{"formula": "NaTi₇Al₄N₄", "sg": "Pm", "case": "dopants close together", "xc": "r²SCAN", "near-Fermi-level density of states (DOS, window half-width ≈ 0.4 eV) [states/eV per atom]": 0.449}
{"formula": "SrMg₄La₅", "sg": "P4/mmm", "xc": "HSE06", "near-Fermi-level density of states (DOS, window half-width ≈ 0.4 eV) [states/eV per atom]": 0.915}
{"formula": "Y₃Bi₂S", "sg": "P3̄m1", "case": "Fe on the Bi site (FeBi), 1 out of 8", "xc": "AM05", "near-Fermi-level density of states (DOS, window half-width ≈ 0.4 eV) [states/eV per atom]": 0.460}
{"formula": "Ba₂MgAg₂", "sg": "P4/mbm", "xc": "HSE06", "near-Fermi-level density of states (DOS, window half-width ≈ 0.4 eV) [states/eV per atom]": 0.634}
{"formula": "Co₂ZrSi₂", "sg": "I4/mmm", "case": "As on the Si site (AsSi), 1 out of 10", "xc": "PBEsol", "near-Fermi-level density of states (DOS, window half-width ≈ 0.4 eV) [states/eV per atom]": 0.588}
{"formula": "Co2FeAl", "sg": "Fm-3m", "case": "Mo substituting for Fe, 1 in 8", "xc": "r²SCAN", "near-Fermi-level density of states (DOS, window half-width ≈ 0.4 eV) [states/eV per atom]": 0.258, "degree of spin polarisation around EF [%]": 58.64, "net spin magnetic moment per cell [μ_B]": 38, "maximum atom-resolved spin moment [μ_B]": 2.935}
{"formula": "Sc3ZrO", "sg": "Pm-3m", "xc": "r²SCAN", "near-Fermi-level density of states (DOS, window half-width ≈ 0.4 eV) [states/eV per atom]": 1.265}
{"formula": "NbPt₁₂Zn₃", "sg": "P4/mmm", "case": "Co on the Pt site (CoPt) (site 2 of 5), 1 out of 24", "xc": "r²SCAN", "near-Fermi-level density of states (DOS, window half-width ≈ 0.4 eV) [states/eV per atom]": 0.623, "degree of spin polarisation around EF [%]": -1.56, "maximum atom-resolved spin moment [μ_B]": 2.271}
{"formula": "β-MoGe2", "sg": "I4/mmm", "xc": "PBEsol", "near-Fermi-level density of states (DOS, window half-width ≈ 0.4 eV) [states/eV per atom]": 0.258}
{"formula": "A15 Mo₃Sn", "case": "Y on the Mo site (YMo), 1 out of 24", "xc": "PBEsol", "near-Fermi-level density of states (DOS, window half-width ≈ 0.4 eV) [states/eV per atom]": 0.562}
{"formula": "Sc₂VInN", "sg": "P4/mmm", "case": "neutral N-site vacancy (v_N), 30-atom host supercell", "xc": "HSE06", "near-Fermi-level density of states (DOS, window half-width ≈ 0.4 eV) [states/eV per atom]": 0.332, "degree of spin polarisation around EF [%]": 23.04, "net spin magnetic moment per cell [μ_B]": 17.49, "maximum atom-resolved spin moment [μ_B]": 2.169}
{"formula": "Sc₆ZnSb₂", "sg": "P6̄2m", "case": "Hf on the Sc site (HfSc) (12-fold site), Hf doping level: 5.56%", "xc": "PBEsol", "near-Fermi-level density of states (DOS, window half-width ≈ 0.4 eV) [states/eV per atom]": 1.284}